Computed values

| Formula | System | Theory | Remark | Result |
|---|---|---|---|---|
| bare TiN(100) | reaction [C2H5S]* + Ru(tmm)(CO)3 → [C2H5S]Ru(tmm)(CO)2* + CO (Ru(tmm)(CO)3 = tricarbonyl(trimethylenemethane)ruthenium) at a full inhibitor layer of diethyl sulfide (bound by Et2S → C2H5S* + C2H5*; 2.2 per nm²), less one molecule per cell,, 1.78 nm² cell, gas at 10 Pa | transition-state theory on rev-vdW-DF2//r²SCAN+rVV10 | not checked against measurements; a spectator ligand has slipped on or left its metal; an unconfirmed saddle; the separated products may be too high; the top may be a constrained point on the way into the layer; with estimated vibrations | log10 of the net rate per site in s⁻¹ at 150 °C, ignoring competing reactions -10.3; log10 of the net rate per site in s⁻¹ at 250 °C, ignoring competing reactions -8.8; log10 of the net rate per site in s⁻¹ at 350 °C, ignoring competing reactions -7.8 |
| clean tungsten (110) surface | reaction [C6H12BO2]* + MoCl5 → Cl* + [C6H12BO2]MoCl4* at a full inhibitor layer of pinacolborane (bound by HBpin → BC6H12O2* + ½ H2; 2.7 per nm²), 1.48 nm² cell, gas at 10 Pa | transition-state theory on r²SCAN+rVV10 | not checked against measurements; each molecule is taken to wait as the bound ion; from a constrained structure, not a true saddle; the adsorbed precursor is ionized, so this holds only at about one per cell; the top may be a constrained point on the way into the layer; the top may be too high; with estimated vibrations | log10 of the forward prefactor in s⁻¹ at 400 °C, with the adsorbed state as the initial state 11.8; log10 of the forward rate constant from the adsorbed state (s⁻¹) at 400 °C -4.1 |
| amorphous Al2O3 surface with an OH density of 7.2 nm⁻² | reaction butanal → butanal* (bound by its C and its O, with one of the surface's OH pulled off it and onto the C in the product's settled form), 1.11 nm² cell | optB88-vdW//r²SCAN+rVV10 | r2SCAN+rVV10 missed its lab check on barriers; includes a surface proton's move; one patch of a glass that a learned potential made; the slab has a lower form | E_a from the adsorbed state 1.46 eV |
| Cu2O(100) with 5.6 bridging OH per 100 Å² (model for the native oxide on copper) | reaction O-[C6H11]* + Ru(EtCp)2 → O-Ru(EtCp)* + [C6H11]EtCp (Ru(EtCp)2 = bis(ethylcyclopentadienyl)ruthenium) at a full inhibitor layer of 3-hexyne (bound by hexyne + H* → C6H11*; 2.8 per nm²), less one molecule per cell,, 1.43 nm² cell, gas at 10 Pa | transition-state theory on HSE06-D3(BJ)//r²SCAN+rVV10 | not checked against measurements; from a constrained structure, not a true saddle; with estimated vibrations | log10 of the net rate per site in s⁻¹ at 150 °C, ignoring competing reactions -42.2; log10 of the net rate per site in s⁻¹ at 250 °C, ignoring competing reactions -34.3; log10 of the net rate per site in s⁻¹ at 350 °C, ignoring competing reactions -28.9 |
| TiN(111) with a monolayer of O occupying the next N sites and an H:O ratio of 1:3 in that layer, versus amorphous SiO2 with 4.1 OH per nm² | initial uptake of bis(acetylacetonato)dicarbonylruthenium with no inhibitor, precursor at 10 Pa | transition-state theory on r²SCAN+rVV10 (no better than guessing on published processes) | this method missed its lab check on sticking probabilities; first steps on ideal surfaces, not a film's selectivity; one patch of a glass that a learned potential made; the limits are for a further step that takes 1 s or no time; the slab has a lower form; this approach missed its lab check on selectivity; uptake on SiO2 is rough; uptake on oxidised TiN is rough | log₁₀ of uptake rate on oxidized TiN over SiO2 (lower limit, 150 °C) -1.8; upper limit of the common logarithm of the ratio of the uptake rate on oxidized TiN to that on SiO2 at 150 °C 3.2 |
| Si0.5Ge0.5(100):OH,H with OH on Si and H on Ge in each dimer, alternating sides along the row | reaction Ru(EtCp)2 → Ru(EtCp)* + EtCp* (with further changes of bonds, opening one of the surface's Si-Ge bonds; Ru(EtCp)2 = bis(ethylcyclopentadienyl)ruthenium), 1.22 nm² cell | rev-vdW-DF2//r²SCAN+rVV10 | r2SCAN+rVV10 missed its lab check on barriers; a higher saddle may lie on the way; one random arrangement of the alloy | E_a from the adsorbed state 3.23 eV; E_TS − E(separated reactants) 2.33 eV |
| Cl-terminated α-cristobalite SiO2(101) (4.9 Cl/nm²) | reaction MoCl5 → MoCl4(Cl)* + Cl* (in which the surface's Si-Cl bond parts, with what it took from the surface in brackets), 1.63 nm² cell, gas at 10 Pa | transition-state theory on optB88-vdW//r²SCAN+rVV10 | r2SCAN+rVV10 missed its lab check on sticking probabilities | Arrhenius activation energy at 250 °C, relative to the adsorbed state 1.34 eV; log10 of the forward rate constant from the adsorbed state (s⁻¹) at 250 °C -1.2; decadic logarithm of the reverse reaction rate constant, k in s⁻¹, at 250 °C -1.5; log10 of the forward turnover frequency in s⁻¹ at 250 °C, neglecting the reverse reaction -10.0 |
| disordered RuO2 layer on Ru(0001), with 3.8 OH per nm² (a model of ruthenium's native oxide), carrying the product of O-H* + MoO2Br2 → O-MoO2Br* + HBr | H2 adsorbed, 1.57 nm² cell, gas at 10 Pa | transition-state theory on optB88-vdW//r²SCAN+rVV10 | not checked against measurements; its electronic state is in doubt; one patch of a glass that a learned potential made | log10 of the equilibrium fractional coverage by the intact molecule at 250 °C, ignoring reactions -7.3 |
| clean c-TaN(100), distorted | HfCl4 adsorbed on a full inhibitor layer of pyridine (bound by pyridine → C5H4N* + ½ H2; 5.2 per nm²), 1.54 nm² cell, gas at 10 Pa | transition-state theory on optB88-vdW//r²SCAN+rVV10 | not checked against measurements; its electronic state is in doubt; the ideal slab's distortion is peculiar to this cell; the reference layer relaxed to a lower form; with estimated vibrations | log10 of the equilibrium fractional coverage by the intact molecule at 250 °C, ignoring reactions -8.7 |
| (2×1)-O/Mo(110) with 1/2 ML of O at 3-fold sites | bis(ethylcyclopentadienyl)ruthenium adsorbed on a full inhibitor layer of aniline (bound by aniline → C6H6N* + ½ H2; 3.9 per nm²), less one molecule per cell,, 1.82 nm² cell, gas at 10 Pa | transition-state theory on optB88-vdW//r²SCAN+rVV10 | not checked against measurements; with estimated vibrations | log10 of the equilibrium fractional coverage by the intact molecule at 250 °C, ignoring reactions -5.8 |
| wurtzite CoO(0001) with 5.7 bridging OH per nm² (a model of cobalt's native oxide), carrying the product of Ru(EtCp)2 → C14H17Ru* + H* (by C-H scission, and then H2O leaves to the gas, taking the surface's OH with it) | H2 adsorbed, 1.40 nm² cell, gas at 10 Pa | transition-state theory on r²SCAN+rVV10 | not checked against measurements; the precursor's own reaction is doubtful | log10 of the equilibrium fractional coverage by the intact molecule at 250 °C, ignoring reactions -7.3 |
| AlN(0001), with NH2 on three in four of the top Al atoms and NH3 on the rest, carrying the product of Mo(MeCp)(CO)2(NO) → Mo(MeCp)(CO)(NO)* + CO | H2 adsorbed, 1.00 nm² cell | transition-state theory on rev-vdW-DF2//r²SCAN+rVV10 | not checked against measurements; the polar slab has an unscreened field | activation energy of non-dissociative desorption at 250 °C (Arrhenius) 0.01 eV; log10 k_des (k_des in s⁻¹) for desorption of the intact molecule at 150 °C 12.3; log10 k_des (k_des in s⁻¹) for desorption of the intact molecule at 250 °C 12.4; log10 k_des (k_des in s⁻¹) for desorption of the intact molecule at 350 °C 12.4; log10 k_des (k_des in s⁻¹) for desorption of the intact molecule at 450 °C 12.3 |
| clean copper (111) surface | reaction RuO4 → RuO3* + O* at a full inhibitor layer of butyl(dimethylamino)dimethylsilane (bound by SiMe2(nBu)(NMe2) → SiC8H20N* + ½ H2; 1.3 per nm²), 1.48 nm² cell, gas at 10 Pa | transition-state theory on optB88-vdW//r²SCAN+rVV10 | not checked against measurements; the product can fall back, so it assumes a further step that takes 1 s; with estimated vibrations | log10 of the net rate per site in s⁻¹ at 150 °C, ignoring competing reactions -13.1; log10 of the net rate per site in s⁻¹ at 250 °C, ignoring competing reactions -10.5; log10 of the net rate per site in s⁻¹ at 350 °C, ignoring competing reactions -8.7 |
| bare (110) face of NiAl | reaction Ru(tmm)(CO)3 → Ru(CO)3* + tmm* (Ru(tmm)(CO)3 = tricarbonyl(trimethylenemethane)ruthenium), 0.92 nm² cell | RPBE//r²SCAN+rVV10 | r2SCAN+rVV10 missed its lab check on barriers; a higher saddle may lie on the way; the saddle covers only part of the step; the saddle may be that of another motion | E_TS − E(separated reactants) 1.07 eV |
| amorphous HfO2 surface with an OH density of 6.7 nm⁻² | full inhibitor layer of p-toluidine (bound by toluidine + OH* → C7H8N* + H2O), 1.19 nm² cell, 4.2 molecules per nm² | optB88-vdW//r²SCAN+rVV10 | r2SCAN+rVV10 missed its lab check on layers' densities and losses; one patch of a glass that a learned potential made; the full layer is unfavourable at 200 °C and 100 Pa | mean reaction energy, ΔE_rxn, per molecule 0.16 eV |
| bare Si-Co-Si-terminated CoSi2(111) surface | MoCl5 adsorbed, 1.10 nm² cell | r²SCAN+rVV10 | not checked against measurements; a lower, reacted state exists | adsorption energy for molecular (undissociated) adsorption, negative if favourable -3.38 eV |
| Si(110), with one H on each top Si atom | reaction Si-H* + MoOCl4 → Si-Cl* + MoHOCl3, 1.25 nm² cell, gas at 10 Pa | transition-state theory on r²SCAN+rVV10 | this method missed its lab check on sticking probabilities; an electron probably moves on adsorption; the path was followed in a higher electronic state; with estimated vibrations | log10 of the net rate per site in s⁻¹ at 150 °C, ignoring competing reactions -10.4; log10 of the net rate per site in s⁻¹ at 250 °C, ignoring competing reactions -8.5; log10 of the net rate per site in s⁻¹ at 350 °C, ignoring competing reactions -7.2; log10 of the net rate per site in s⁻¹ at 450 °C, ignoring competing reactions -6.2 |
| a-Si3N4 with 4.3 NH2/nm² and 4.3 NH/nm² | HfCl4 adsorbed on a full inhibitor layer of octylphosphonic acid (bound by OctPO3H2 + NH2* → PC8H18O3* + NH3; 4.3 per nm²), less one molecule per cell,, 1.16 nm² cell | optB88-vdW//r²SCAN+rVV10 | not checked against measurements; one patch of a glass that a learned potential made; the reference layer relaxed to a lower form; the slab has a lower form | adsorption energy for molecular (undissociated) adsorption, negative if favourable -0.50 eV |
| hydroxyl-covered wurtzite ZnO(0001) (bridging OH coverage 5.6 nm⁻²) | reaction O-[C3H9Si]* + HfCl4 → O-HfCl3* + [C3H9Si]Cl at a full inhibitor layer of (dimethylamino)trimethylsilane (bound by SiMe3(NMe2) + H* → SiC3H9* + C2H7N; 2.8 per nm²), 1.44 nm² cell | ωB97M-V//r²SCAN+rVV10 | not checked against measurements; the polar slab has an unscreened field | ΔE_rxn (separated reactants → separated products) -1.58 eV |
| bare Ru(0001) | reaction TiBr4 → TiBr4* (between the inhibitors) at a full inhibitor layer of (dimethylamino)trimethylsilane (bound by SiMe3(NMe2) → SiC5H14N* + ½ H2; 1.9 per nm²), 1.57 nm² cell, gas at 10 Pa | transition-state theory on r²SCAN+rVV10 | not checked against measurements; from a constrained structure, not a true saddle; other bonds change too; the inhibitors move aside, over an unknown barrier; the top may be a constrained point on the way into the layer; with estimated vibrations | decadic logarithm of the reverse reaction rate constant, k in s⁻¹, at 400 °C -0.6 |
| clean iridium (111) surface | reaction SiC5H14N* → SiC4H12N* + CH* + H* at a full inhibitor layer of (dimethylamino)trimethylsilane (bound by SiMe3(NMe2) → SiC5H14N* + ½ H2; 1.9 per nm²), 1.59 nm² cell | rev-vdW-DF2//r²SCAN+rVV10 | r2SCAN+rVV10 missed its lab check on layers' densities and losses | reaction barrier 0.45 eV |
| a-Ta2O5 (4.7 OH/nm²) after the reaction O-H* + Mo(NtBu)2(NMe2)2 → O-Mo(NtBu)2(NMe2)* + HNMe2 | reaction Mo(NtBu)2(NMe2)* + H2 → MoH(NtBu)2* + HNMe2, 1.27 nm² cell | rev-vdW-DF2//r²SCAN+rVV10 | not checked against measurements; one patch of a glass that a learned potential made; the reference surface relaxed to a lower form; the slab has a lower form | E_a from the adsorbed state 1.13 eV; E_TS − E(separated reactants) 1.07 eV; reaction energy before product desorption, relative to the separated reactants -0.32 eV; ΔE_rxn (separated reactants → separated products) 0.85 eV; byproduct desorption energy, E_des 1.18 eV |
| clean platinum (111) surface | reaction Ru(EtCp)(dmpd) → Ru(EtCp)* + dmpd* (Ru(EtCp)(dmpd) = (2,4-dimethylpentadienyl)(ethylcyclopentadienyl)ruthenium), 1.07 nm² cell | RPBE//r²SCAN+rVV10 | r2SCAN+rVV10 missed its lab check on barriers; a higher saddle may lie on the way; crowded by its periodic images; its electronic state is in doubt; the saddle may be that of another motion | E_TS − E(separated reactants) 1.48 eV |
| clean cobalt (0001) surface | reaction Ru(tmm)(CO)3 → Ru(tmm)(CO)2* + CO* (Ru(tmm)(CO)3 = tricarbonyl(trimethylenemethane)ruthenium) at a full inhibitor layer of trimethoxy(propyl)silane (bound by Si(nPr)(OMe)3 → SiC6H15O3* + ½ H2; 1.4 per nm²), 1.47 nm² cell | rev-vdW-DF2//r²SCAN+rVV10 | not checked against measurements; the inhibitors move aside, over an unknown barrier | reaction energy before product desorption, relative to the separated reactants -2.18 eV |
| amorphous MoO3 with 4.1 OH/nm² (model of the native oxide on Mo) | MoCl5 adsorbed on a full inhibitor layer of acetic acid (bound by AcOH + OH* → C2H3O2* + H2O; 4.1 per nm²), 1.46 nm² cell, gas at 10 Pa | transition-state theory on optB88-vdW//r²SCAN+rVV10 | not checked against measurements; a structure isn't fully relaxed; one patch of a glass that a learned potential made; the reference layer relaxed to a lower form; with estimated vibrations | log10 of the equilibrium fractional coverage by the intact molecule at 400 °C, ignoring reactions -5.4 |
| amorphous Si2N2O with surface coverages of 1.7 nm⁻² for NH2, 3.4 nm⁻² for OH and 3.4 nm⁻² for NH | reaction O-H* + Hf(MeCp)2Me(OMe) → O-Hf(MeCp)2(OMe)* + CH4 (Hf(MeCp)2Me(OMe) = methoxo(methyl)bis(methylcyclopentadienyl)hafnium), 1.18 nm² cell | optB88-vdW//r²SCAN+rVV10 | r2SCAN+rVV10 missed its lab check on barriers; its edge-sharing tetrahedra may be unusually reactive; one patch of a glass that a learned potential made; the slab has a lower form | E_a from the adsorbed state 0.99 eV; E_TS − E(separated reactants) -0.39 eV |
| bare Rh(111) | reaction [C5H14NSi]* + Ru(EtCp)2 → EtCp* + [C5H14NSi]Ru(EtCp)* (Ru(EtCp)2 = bis(ethylcyclopentadienyl)ruthenium) at a full inhibitor layer of (dimethylamino)trimethylsilane (bound by SiMe3(NMe2) → SiC5H14N* + ½ H2; 2.0 per nm²), 0.99 nm² cell | r²SCAN+rVV10 | not checked against measurements; crowded by its periodic images; from a constrained structure, not a true saddle; r2SCAN+rVV10's magnetism here may be an artefact | E_a from the adsorbed state 6.17 eV |